[TM] Zr5GeN8 in I-4, No. 82: hole mass (harmonic mean over directions) = 0.658 m_e